Computed values

compound & symmetry & method & remark & YRe$_{2}$SiC–YRe$_{2}$GeC mixing energy (Cmcm endmembers as reference) [meV/atom] \\
\hline
Y2Re4SiGeC2 & Amm2 & PET-MAD-S 1.6 (machine-learned potential) & doubtful: the cell and its end members may not have kept one structure & -5.812 \\